First-principles data

ferroelectric orthorhombic hafnia, interstitial H atom adjacent to a Ti-on-Hf substitution (H_i–Ti_Hf), charge -2, spin 1/2, about C1 symmetry, nucleus: H with 3 Hf at 1.95 to 2.54 Å and 2 O at 2.12 to 2.14 Å, part of the defect, 2.62 Å from the atom with the most spin / PBEsol on HSE06 geometries (remark: the electron may be partly the host's own) / isotropic ¹H HFCC a_iso -2.24 MHz / ¹H anisotropic hyperfine constant b (A∥ = a + 2b) 4.79 MHz / ∫(ρ↑ − ρ↓) dV over the atom's Voronoi cell 0.011 electrons
zinc-blende InP (F-43m), vacancy of In next to interstitial H, charge -1, spin 1/2, about Cs symmetry, nucleus: H with 1 P at 1.42 Å, part of the defect, 3.41 Å from the atom with the most spin / PBEsol on HSE06 geometries / isotropic ¹H HFCC a_iso 0.30 MHz / ¹H anisotropic hyperfine constant b (A∥ = a + 2b) 1.42 MHz / ∫(ρ↑ − ρ↓) dV over the atom's Voronoi cell 0.011 electrons
hafnium orthosilicate (I4_1/amd), interstitial H atom adjacent to an Al-on-Si substitution (H_i–Al_Si), charge -1, spin 1/2, about C1 symmetry, nucleus: H with 4 O at 1.90 to 2.13 Å, 1 Al at 1.93 Å and 1 Si at 1.95 Å, part of the defect and with the most spin / DD-PBE0 on HSE06 geometries (remark: this charge is never the stable one) / isotropic ¹H HFCC a_iso 1232 MHz / ¹H anisotropic hyperfine constant b (A∥ = a + 2b) -6.36 MHz / ∫(ρ↑ − ρ↓) dV over the atom's Voronoi cell 0.606 electrons
theta-aluminum oxide, interstitial H atom adjacent to a F-on-O substitution (H_i–F_O), charge -1, spin 1/2, on the O site with 3 Al at a mean 1.83 Å, about C1 symmetry, nucleus: H with 2 Al at 1.65 to 1.66 Å, part of the defect, 2.86 Å from the atom with the most spin / DD-PBE0 on HSE06 geometries (remark: this charge is never the stable one) / isotropic ¹H HFCC a_iso 9.90 MHz / ¹H anisotropic hyperfine constant b (A∥ = a + 2b) 4.35 MHz / ∫(ρ↑ − ρ↓) dV over the atom's Voronoi cell 0.032 electrons
rutile GeO2 (P42/mnm), As on Ge's site next to interstitial H, charge +1, spin 1/2, about C1 symmetry, nucleus: H with 1 O at 0.99 Å, part of the defect, 2.52 Å from the atom with the most spin / HSE06 (remark: this charge is never the stable one) / isotropic ¹H HFCC a_iso -7.26 MHz / ¹H anisotropic hyperfine constant b (A∥ = a + 2b) 5.18 MHz / ∫(ρ↑ − ρ↓) dV over the atom's Voronoi cell 0.002 electrons / PAW-sphere s spin population of the atom -0.002 electrons / p contribution to the site's PAW-sphere spin magnetisation 0.001 electrons
cubic Y2O3 (Ia-3), interstitial H next to interstitial H, charge +1, spin 1/2, about C1 symmetry, nucleus: H with 1 O at 0.99 Å and 3 Y at 2.33 to 2.68 Å, part of the defect, 4.67 Å from the atom with the most spin / r²SCAN on HSE06 geometries (remark: this charge is never the stable one) / isotropic ¹H HFCC a_iso -0.08 MHz / ¹H anisotropic hyperfine constant b (A∥ = a + 2b) 0.70 MHz / ∫(ρ↑ − ρ↓) dV over the atom's Voronoi cell 0.000 electrons
3C-gallium(III) phosphide, interstitial H atom adjacent to a Mg-on-Ga substitution (H_i–Mg_Ga), charge -1, spin 1/2, about Cs symmetry, nucleus: H with 1 P at 1.55 Å and 1 Mg at 2.13 Å, part of the defect, 3.99 Å from the atom with the most spin / r²SCAN on HSE06 geometries (remark: this charge is never the stable one) / isotropic ¹H HFCC a_iso 409 MHz / ¹H anisotropic hyperfine constant b (A∥ = a + 2b) 0.66 MHz / ∫(ρ↑ − ρ↓) dV over the atom's Voronoi cell 0.207 electrons
c-boron nitride, interstitial H atom adjacent to an interstitial H atom (H_i–H_i), charge +1, spin 1/2, about C3v symmetry, nucleus: H with 1 B at 1.31 Å, part of the defect and with the most spin / r²SCAN on HSE06 geometries (remark: this charge is never the stable one) / isotropic ¹H HFCC a_iso 861 MHz / ¹H anisotropic hyperfine constant b (A∥ = a + 2b) 29.0 MHz / ∫(ρ↑ − ρ↓) dV over the atom's Voronoi cell 0.323 electrons
alpha-quartz silicon dioxide, interstitial H atom adjacent to a S-on-O substitution (H_i–S_O), charge 0, spin 1/2, about C1 symmetry, nucleus: H with 1 S at 2.21 Å, 3 O at 2.40 to 2.48 Å and 1 Si at 2.53 Å, part of the defect and with the most spin / HSE06 (remark: this charge is never the stable one) / isotropic ¹H HFCC a_iso 1277 MHz / ¹H anisotropic hyperfine constant b (A∥ = a + 2b) -3.69 MHz / ∫(ρ↑ − ρ↓) dV over the atom's Voronoi cell 0.722 electrons / PAW-sphere s spin population of the atom 0.340 electrons / p contribution to the site's PAW-sphere spin magnetisation 0.001 electrons
rutile titania (P4_2/mnm), interstitial H atom adjacent to an Al-on-Ti substitution (H_i–Al_Ti), charge -1, spin 1/2, about C1 symmetry, nucleus: H with 1 O at 0.98 Å, part of the defect, 5.56 Å from the atom with the most spin / DD-PBE0 on HSE06 geometries / isotropic ¹H HFCC a_iso 0.00 MHz / ¹H anisotropic hyperfine constant b (A∥ = a + 2b) 0.35 MHz / ∫(ρ↑ − ρ↓) dV over the atom's Voronoi cell 0.000 electrons